Q: What does r²SCAN+rVV10 give for the reaction Sn-O + CH3OH → Sn-OCH3 + H-O of one molecule with one Sn-O bond in amorphous SnO2 (at one 1.93 Å bond picked for a low transition state, with the attacked Sn bonded to 5 O, and the leaving O to 2 Sn at an angle of 141° to the bond, in the product) (remark: a learned potential made the glass; other bonds change too; the attacked bond doesn't fully break)?
A: The distance from the attacked Sn to the leaving O is 2.19 Å, the distance from the attacked Sn to the molecule's O is 2.02 Å, the distance from the molecule's O to the transferred H is 2.60 Å and the distance from the leaving O to the transferred H is 1.00 Å.